Calculated properties

crystal; space group; theory; result
Ni3Lu2Si; P63/mmc, No. 194; PBE; "density 10.17 g cm⁻³; formation energy with respect to competing phases 1 meV atom⁻¹; cohesive energy of the solid 5.19 eV per atom; N(EF) 0.48 per eV per atom"
Ge2TeS; Pmc21; PBE; "density 4.87 g cm⁻³; formation energy with respect to competing phases 54 meV atom⁻¹; cohesive energy of the solid 3.36 eV per atom"
Fe2TeF4; I4/mmm; r2SCAN+U; "density 3.12 g cm⁻³; formation energy with respect to competing phases 363 meV atom⁻¹"
RaSr2I2Br4; P-3m1; vdW-DF3-opt2; density 4.70 g cm⁻³